First-principles data

The (111) surface of CaRh2B2 (Fddd) (slab: large) was studied in RPBE, where its RPBE-calculated oxygen adsorption energy ΔE_O* equals -1.85 eV.
Within RPBE, a (100) slab of antiperovskite Yb3PbO (remark: relaxed again to a volume 9% larger than its try's) is found to have a RPBE-calculated oxygen adsorption energy ΔE_O* of -2.77 eV, a RPBE-calculated carbon adsorption energy ΔE_C* of 1.97 eV and a RPBE adsorption energy difference E_ads(C) − E_ads(O) of 4.75 eV.